First-principles data

Compound & Space group & Case & Method & Remark & net spin moment [μB per atom] \\
\hline
(10-10)-oriented trigonal Ga2Mn2Si surface & P-3m1 & 10.4 Å thick & HSEsol & - & 1.30 \\
tetragonal Ga3Co4Ru & P4/mmm & - & BEEF-vdW & - & 0.18 \\
(010)-oriented monoclinic Ni3Pt2Co surface & Cm & 7.9 Å thick & r2SCAN & - & 0.90 \\
(110)-oriented orthorhombic PuSb2 surface & Cmce & 4.3 Å thick & PBEsol & - & 1.67 \\
(010)-oriented monoclinic TiMn2Se4 surface & Cm & 3.5 Å thick & HSE06 & - & 1.43 \\
(001)-oriented monoclinic WCuO4 surface & P2_1/c & 5.3 Å thick & r2SCAN & not the ground state & 0.17 \\
(001)-oriented orthorhombic AlCo6Fe5 surface & Immm & 17.9 Å thick & HSE06 & - & 2.08 \\
(10-10)-oriented hexagonal MnFrBr3 surface & P6_3/mmc & 13.2 Å thick & PBEsol & not the ground state & 1.00 \\